First-principles data

La3LuO6 (P3m1), +1.2% uniaxial strain along [0001]; SCAN+rVV10; theoretical band gap 4.2 eV
Ag2ZnSiS4 (I-42m); PBEsol; bulk modulus 73 GPa
CdGeAs2 (P-4m2); r2SCAN; elastic constant C33 97.31 GPa; elastic constant C44 35.58 GPa; Poisson's ratio (Hill average) 0.311; longitudinal speed of sound in a polycrystal 4.177 km/s; transverse speed of sound in a polycrystal 2.187 km/s; elastic Debye temperature 247.7 K; vs lab value: CdGeAs2 (I-42d): Poisson's ratio = 0.32, longitudinal speed of sound = 3.78 km/s; CdGeAs2 (chalcopyrite, I-42d): Debye temperature = 240.9 K (calorimetric, extrapolated to 0 K)
Zr2N (P-3m1); PET-OMat-S (machine-learned potential); volume 16 Å³ per atom
Rb2Na2Mg3ZnAs4 (Fmm2); rev-vdW-DF2 (remark: doubtful: it includes the strain energy of another functional's geometry); energy of mixing from RbNaMg2As2 and RbNaZn2As2 in the P4mm structure 0.638 meV/atom
InAl3BP5 (R3m), using the InAl3BAs5 cell parameters; HSE06; theoretical smallest direct gap 0.889 eV
CsPtH2 (Cmcm); r2SCAN (remark: doubtful: the k-mesh, or the interpolation on it, may be too coarse); density of states within about 0.2 eV of the Fermi level 0.098 states/eV per atom
ZrTi5W2Zn4 (I4/mmm); AM05 (remark: doubtful: it includes the strain energy of another functional's geometry); formation energy -0.2 eV per atom